Computed values

## Ba2AuBi (Fm-3m)
PBEsol results
G_VRH: 16.65 GPa
Young's modulus (Voigt–Reuss–Hill average): 43.10 GPa
elastic stiffness c11: 63.21 GPa
elastic stiffness c12: 20.88 GPa
elastic stiffness c44: 14.17 GPa

## TiPtPdZn (I-4m2), in the ScPtPdZn lattice
HISS results
DOS within ~0.2 eV of EF: 0.172 states/eV per atom
mean Fermi speed: 3.108 10⁵ m/s

## Rh3Cu6InSn2 (C2/m), +3% shear strain between [010] and [100]
PBEsol results
lowest q = 0 optical phonon frequency ν_opt (minus sign if imaginary): 74.53 cm-1

## ZrTiS4Br4 (C2)
r2SCANh results
theoretical smallest direct gap: 1.982 eV

## SrSi2-type barium disilicide, +0.5% [001] uniaxial strain
evGW0@r2SCAN results
remark: doubtful
theoretical energy band gap: 0.31 eV
measured: unstrained BaSi2 (Pnma): band gap = 1.3 eV

## HfMoWC2 (R3m), in the HfTiWC2 lattice
HSE06 results
theoretical energy band gap: 0.00 eV

## GeSi3 (P-4m2), -1.5% (001) biaxial strain
GFN1-xTB (tight binding) results
remark: doubtful: the gap is so narrow that the bands may be crossed or inverted
theoretical smallest direct gap: 0.432 eV

## CdAl5 (P-1)
PBEsol results
remark: doubtful: the cells may differ in a second way, such as a distortion that only some of them made, so their differences needn't come from the stated change
electrical resistivity at 300 K: 5.2 uOhm cm

## ScGaO3 (C2/m)
SevenNet-0+D3(BJ) (machine-learned potential) results
lowest q = 0 optical phonon frequency ν_opt (minus sign if imaginary): -193.8 cm-1

## ScRhCu4 (F-43m)
HSE06 results
formation energy per atom: -0.29 eV atom⁻¹

## BePbZn2S4 (I-42m)
WC results
volume per atom: 20.4 Å^3/atom

## RbKCaSnO4 (P2/m), -3% (001) biaxial strain
r2SCAN+rVV10+SOC results
total energy per atom referenced to zero strain: 19.46 meV atom⁻¹
mean in-plane normal stress in the tension-positive convention: -7.213 GPa